MoO(CH2CHCH2)* → MoO* + CH2CHCH2* on Mo(111)
functional: harmonic transition-state theory on rev-vdW-DF2
remark: this method missed its lab check on barriers; DFT didn't follow the whole path
log10 of the forward rate constant in s⁻¹ (200 °C): 7.6
log10 of the forward rate constant in s⁻¹ (300 °C): 8.7
log10 of the forward rate constant in s⁻¹ (400 °C): 9.5
log10 of the backward rate constant in s⁻¹ (300 °C, per site at unit coverages): 9.9

CC(O)O* dissociation into CO2* and C* on Ir(100)
functional: harmonic transition-state theory on r2SCAN+rVV10//rev-vdW-DF2
remark: the same calculation in rev-vdW-DF2 missed its lab check on barriers
log10 of the forward rate constant in s⁻¹ (200 °C): 7.4
log10 of the forward rate constant in s⁻¹ (300 °C): 8.6
log10 of the forward rate constant in s⁻¹ (400 °C): 9.4
log10 of the backward rate constant in s⁻¹ (300 °C, per site at unit coverages): 2.4

reaction Rh(CH2CHCHCH2)(Cp)* → Rh(Cp)* + CH2CHCHCH2* on Rh(111) precovered with 1.9 (Cp) per nm², 1.57 nm² surface supercell
functional: harmonic transition-state theory on r2SCAN+rVV10//rev-vdW-DF2
remark: the same calculation in rev-vdW-DF2 missed its lab check on clean surfaces' barriers; an adsorbate's ring lies on the surface, and has nearly left its metal; an adsorbed state may be short-lived; the barrier may be too high, as the path starts above the reactants' lowest state; DFT didn't follow the whole path; the slab's lower magnetic state isn't used; may be too fast, as any rise to the separated fragments isn't counted
log10 of the forward rate constant in s⁻¹ (200 °C): -0.3
log10 of the forward rate constant in s⁻¹ (300 °C): 1.9
log10 of the forward rate constant in s⁻¹ (400 °C): 3.5

the reaction AlH3(N(CH3)3)* → AlH3* + N(CH3)3* on Al-terminated RuAl(100) precovered with 3.1 (Cp) per nm², 1.61 nm² cell
functional: harmonic transition-state theory on RPBE//rev-vdW-DF2
remark: no saddle, and the path may rise further; may be too fast, as any rise to the separated fragments isn't counted; the reactant is unbound in this method, so this means little
log10 of the forward rate constant in s⁻¹ (200 °C): 12.1
log10 of the forward rate constant in s⁻¹ (300 °C): 12.5
log10 of the forward rate constant in s⁻¹ (400 °C): 12.8

loss of one H atom from adsorbed CH3CH(CH3)NCHCHNC(CH2)CH3 to the surface, forming CH3C(CH2)NCHCHNC(CH3)CH3* and H*, on Al-terminated NiAl(100)
functional: harmonic transition-state theory on rev-vdW-DF2
remark: this method missed its lab check on barriers
log10 of the forward rate constant in s⁻¹ (200 °C): 8.6
log10 of the forward rate constant in s⁻¹ (300 °C): 9.4
log10 of the forward rate constant in s⁻¹ (400 °C): 9.9
log10 of the backward rate constant in s⁻¹ (300 °C, per site at unit coverages): 6.1
log10 of the reaction probability per collision from the gas (300 °C): 0.0

reaction Al(N(CH3)2)3* → Al(N(CH3)2)2* + N(CH3)2* on Al-terminated θ-CuAl2(001) precovered with 2.2 dmap per nm², 1.83 nm² cell, dmap: 1-dimethylamino-2-propoxide
functional: harmonic transition-state theory on RPBE//rev-vdW-DF2
remark: the layer rearranges into a higher form than its reference, and a lower one may exist; the surface itself rearranges; may be too fast, as any rise to the separated fragments isn't counted; the reactant is unbound in this method, so this means little
log10 of the forward rate constant in s⁻¹ (200 °C): 0.1
log10 of the forward rate constant in s⁻¹ (300 °C): 2.3
log10 of the forward rate constant in s⁻¹ (400 °C): 3.9

reaction Ru(Me-amd)2(CO)2* → Ru(Me-amd)(CO)2* + Me-amd* on Ru(10-15) precovered with 11.8 H per nm², 1.69 nm² cell, Me-amd: N,N'-dimethylacetamidinate
functional: harmonic transition-state theory on r2SCAN+rVV10//rev-vdW-DF2
remark: the same calculation in rev-vdW-DF2 missed its lab check on clean surfaces' barriers; an adsorbed state may be short-lived; the barrier may be far too high, as the path may not begin at the reactant's lowest pose; the saddle has no imaginary mode on a rigid slab; may be too fast, as any rise to the separated fragments isn't counted
log10 of the forward rate constant in s⁻¹ (200 °C): 6.4
log10 of the forward rate constant in s⁻¹ (300 °C): 7.6
log10 of the forward rate constant in s⁻¹ (400 °C): 8.5

SiI3OH* → SiI3* + OH* on the Si-terminated (10-11) surface of hexagonal MoSi2
functional: harmonic transition-state theory on r2SCAN+rVV10//rev-vdW-DF2
remark: the same calculation in rev-vdW-DF2 missed its lab check on barriers; the surface itself rearranges
log10 of the forward rate constant in s⁻¹ (200 °C): 3.8
log10 of the forward rate constant in s⁻¹ (300 °C): 5.3
log10 of the forward rate constant in s⁻¹ (400 °C): 6.3
log10 of the reaction probability per collision from the gas (300 °C): -6.0

the reaction SiFI2* → SiFI* + I* on Si/Ti-terminated C54-TiSi2(131) (axes a < b < c)
functional: harmonic transition-state theory on r2SCAN+rVV10//rev-vdW-DF2
remark: the same calculation in rev-vdW-DF2 missed its lab check on barriers
log10 of the forward rate constant in s⁻¹ (200 °C): 11.9
log10 of the forward rate constant in s⁻¹ (300 °C): 12.0
log10 of the forward rate constant in s⁻¹ (400 °C): 12.1
log10 of the backward rate constant in s⁻¹ (300 °C, per site at unit coverages): 4.3